Simulation summary

Calculations on NbTi₃C (C2/m, monoclinic) with DFT (r2SCAN) yield a density of 5.53 g/cm³, an energy above competing phases of 98 meV/atom, a cohesive energy of 5.97 eV/atom and a states at Fermi level of 0.82 per eV per atom. With r²SCAN+U+rVV10, we obtain for rhodochrosite (MnCO₃) (R3̄c, rhombohedral) a net moment of 0.00 μB per atom. With hybrid DFT (HSE06), we obtain for PrSeBr (P2₁/c, monoclinic) (remark: 4f levels left out) a calculated least direct gap of 3.05 eV and a calculated band gap with spin-orbit coupling of 2.96 eV. With DFT (r2SCAN), we obtain for a neutral Pt vacancy in AcPt2In (Pnma) (Pt-rich) a defect formation energy of 1.58 eV. Calculations on Td-IrTaTe₄ with r²SCAN+rVV10 yield an energy of formation of -0.42 eV per atom. Calculations on TaPdPt2 (Pmmn) with DFT (r2SCAN) yield an energy of formation of -0.72 eV per atom. Calculations on the stannite-type SnHgCu₂Se₄ (001) surface with RPBE (remark: relaxed again to a volume 10% larger than its try's) yield an adsorption energy of H by RPBE of 0.77 eV. With r²SCAN+rVV10, we obtain for the BeSrSbH (112̄0) surface (P3m1, trigonal) an ionization potential of 4.38 eV. With r²SCAN+rVV10, we obtain for Hg6Tl (P4/mmm) a density of 12.38 g/cm³, an energy above competing phases of 43 meV/atom, a cohesive energy of 0.96 eV/atom and a states at Fermi level of 0.26 per eV per atom. With r²SCAN+rVV10, we obtain for SrAg2BiSb (P4/nmm) a bulk modulus of 58 GPa. Calculations on HfLaSbO₆ (P312, trigonal) with DD-RSH-CAM with spin-orbit coupling yield a calculated excess of the least direct gap over the band gap by DD-RSH-CAM of 0.04 eV. Calculations on Al₄Mg₈Ba (I4/mmm, tetragonal) with DFT (r2SCAN) yield a net moment of 0.00 μB per atom. With DFT (r2SCAN), we obtain for Al₃ReY₂ (P6₃/mmc, hexagonal) an elongation of the equilibrium shape of 1.34, a flatness of the equilibrium shape of 1, a share of the equilibrium shape on its main form of face of 35 %, a mean surface energy of the equilibrium shape of 1.58 J/m², a formation energy of a 5 nm particle of -0.266 eV per atom and a sphericity of the equilibrium shape of 0.96. With DFT (PBEsol), we obtain for the Bi₃CuZr₅ (0001) surface (P6₃/mcm, hexagonal) a surface energy of 1.43 J/m². Calculations on the AuLa₂Si₃ (012) surface (Fmmm, orthorhombic) with DFT (r2SCAN) yield a surface energy of 1.03 J/m². Calculations on the (101) surface of La3Pt2Cu (Pnma) with RPBE (remark: on (101), with the saddle 0.60 eV below the gas) yield a barrier to splitting gaseous N2 in RPBE of 0.00 eV. Calculations on Bi₇Ge₈TaTe₂₀ (Cm, monoclinic) with r²SCAN+rVV10 yield an energy of formation of -0.13 eV per atom. With DFT (r2SCAN), we obtain for the Zn₄Ni₁₅Mn (100) surface (P4/mmm, tetragonal) a surface energy of 2.20 J/m². With the study of doping limits (r²SCAN, against HSE06's band edges), we obtain for SrGeO3 (Pm-3m) a n-type doping limit below the conduction-band bottom of -1.67 eV and a p-type doping limit above the valence-band top of 0.95 eV. With DFT (r2SCAN), we obtain for rock salt CaPo a volume of 35.0 Å³ per atom. Calculations on Hf2ZrN4 (Cmcm) with a search for hops corrected in HSE06 (with a learned potential, which alone relaxed some or all structures) yield a migration barrier for interstitial Cu along the easiest path, by HSE06 of 3.139 eV. Calculations on K2(SH)I (P21/m) with r²SCAN+rVV10 yield a shear modulus of 7 GPa and a Young's modulus of 19 GPa. With DFT (r2SCAN), we obtain for XeTe₂O₂F₁₀ (P2₁/c, monoclinic) an electronic permittivity by r2SCAN of 2.43. With DFT (r2SCAN), we obtain for BeKPO₄ (Pna2₁, orthorhombic) a bulk modulus of 62 GPa.